Crystal  Case  Functional  Remark  Indium-115 quadrupolar coupling C_Q [MHz]  η (EFG)
amorphous InGaZnO4  In atom (with a share of the trapped electrons; neighbours O at 2.17, 2.20, 2.22 and 2.25 Å; nearest metal In at 2.84 Å; 2.03 Å from the defect) at an O vacancy (charge 0; the missing O was bonded to 2 In, 1 Ga and 1 Zn; nearest metals In at 2.0 Å, In at 2.1 Å, Ga at 2.4 Å, Zn at 2.4 Å and In at 3.2 Å)  HSE06 on r2SCAN geometries  such values missed their lab check, which had only other elements; a learned potential made the glass; the sign means little, as η is near 1  -211  0.99